First-principles data

titanium iron germanide TiFeGe (P6$_{3}$/mmc) by r2SCAN => volume 13.2 Å³ per atom